First-principles data

wurtzite AlN (P63mc), Pt on Al's site, charge -2, spin 1/2, about C1 symmetry, nucleus: N with 3 Al at 1.80 to 1.84 Å and 1 Pt at 2.06 Å, 2.06 Å from the atom with the most spin by HSE06 hybrid DFT -> smallest-magnitude principal value of the ¹⁴N hyperfine tensor -3.43 MHz, ¹⁴N HFC principal value Aii (second largest in magnitude) -5.21 MHz, ¹⁴N HFC tensor principal value of greatest magnitude 8.90 MHz, core spin-polarisation contribution to the ¹⁴N Fermi contact term -2.96 MHz